NH3-assisted hydrolysis of the Ga–As bond in the GaAs cluster model Ga(OH)2(H2O)-AsH2 in aqueous solution (3 more waters included explicitly, 1 mol dm⁻³ etchant, proceeds by hydrolysis) was studied in PBE0-D3(BJ)/SMD//B3LYP-D4 (remark: this method missed its lab check; includes the metal's uptake of water; the metal may hold too few waters), where its Gibbs energy of the reactant complex relative to the separated reactants (25 °C) equals -27.1 kJ/mol, its Gibbs energy of the first transition state relative to the separated reactants (H transfer, 25 °C) equals 54.0 kJ/mol and its Gibbs energy of the product complex relative to the separated reactants (25 °C) equals -12.8 kJ/mol.
an isolated pair of neutral Nb and In atoms (lowest electronic state found, relative to the separate atoms) was studied in scalar-relativistic r²SCAN (remark: not checked against measurements), where its interaction energy (2.4 Å apart) equals -1.295 eV.